Simulation summary

compound  symmetry  case  method  remark  result  measured
pyrochlore Lu2Zr2O7  Fd-3m, cubic  -  r2SCAN+D3(BJ)  -  shear modulus (Hill average) 97.59 GPa; Young's modulus (Hill average) 249.1 GPa; elastic constant C11 336.1 GPa; elastic constant C12 110.0 GPa; elastic constant C44 88.46 GPa  -
Ca1 Cr2 Ge2  Fddd, orthorhombic  -  GGA-PBE  -  net magnetic moment 0.00 μB per atom  -
In6P5As  Pm  +3% biaxial strain in the (001) plane  GFN1-xTB (tight binding)  -  energy relative to the unstrained cell 15.98 meV/atom; mean in-plane stress, positive in tension 3.187 GPa  -
Al3 In3 N4 P2  Amm2, orthorhombic  -  PBE+D3(BJ)  -  density 4.661 g/cm³; mean distance to the nearest neighbour 2.105 Å; lattice constant a 4.402 Å; lattice constant b 3.555 Å; lattice constant c 24.73 Å; mean distance from the In site to its first shell of neighbours 2.239 Å  -
N4 Nb3 Ta1  Pmm2, orthorhombic  ε_biax = -2% in the (001) plane  GGA-PBE  -  longest distance from Nb to its first shell of neighbours 2.214 Å; strain normal to the (001) plane 1.328 %  -
Br3 In1 Ni1  Pnma, orthorhombic  -  DFT-LDA  -  net magnetic moment 0.39 μB per atom  -
Ag1 Co3 Ni2  P-3m1, trigonal  -  PW91  -  net magnetic moment 1.04 μB per atom  -
FePtNi  P3m1  +0.8% biaxial strain in the (11-20) plane  GGA-PBEsol  -  lattice constant a 2.652 Å; lattice constant c 6.304 Å; density 13.48 g/cm³; mean distance to the nearest neighbour 2.514 Å; shortest distance from Ni to its first shell of neighbours 2.459 Å; longest distance from Ni to its first shell of neighbours 2.684 Å  -
Mg1 Ni1 O6 Ti2  R3, rhombohedral  -  CHGNet 0.3.0 (machine-learned potential)  without LO-TO splitting  highest zone-center phonon frequency 623 cm⁻¹  -
Ga3 Pb2 S2  R-3m, rhombohedral  -  DFT-LDA  -  formation energy -0.06 eV per atom  -
Al1 B2 N4 Sc1  P-42m, tetragonal  -  GGA-PBEsol  -  mean electron effective mass 0.54 electron masses  -
Pt1 Si1 Zr1  F-43m, cubic  at the lattice parameters of TiPtSi  r²SCAN  -  bulk modulus 271 GPa  -
Sn3Si3C4Ge2  P3m1  +0.5% uniaxial strain along [1-100]  vdW-DF-cx  -  density of states within about 0.4 eV of the Fermi level 0.148 states/eV per atom  -
W3MoSe8  Imm2  -2.25% biaxial strain in the (010) plane  GGA-PBE  doubtful  hole mass (harmonic mean over directions) 0.591 m_e  -
Cu1 O6 Sn5  -  sheet  GGA-PBE  -  calculated band gap 0.00 eV  -
hexagonal Rb3Sb  -  uniaxial strain ∥ [1-100]: -1.5%  GGA-PBEsol  -  lattice constant a 6.229 Å; lattice constant c 11.15 Å; density 3.316 g/cm³; mean distance to the nearest neighbour 3.649 Å; shortest distance from Rb to its first shell of neighbours 3.597 Å; longest distance from Rb to its first shell of neighbours 4.106 Å  unstrained Rb3Sb (Na3As type, P63/mmc): a = 6.283, c = 11.18 Å; unstrained Rb3Sb (cubic): density = 3.64 g/cm³ (X-ray density)